Calculated properties

| Crystal | Space group | Functional | Remark | Energy relative to the composition-weighted average of HfTiO4 and ZrTiO4 in their Pmmm forms [meV atom⁻¹] |
|---|---|---|---|---|
| ordered Hf0.25Zr0.25Ti0.5O2 | No. 47 | DFT (PBE) | doubtful: the cell and its end members may not have kept one structure | 0.175 |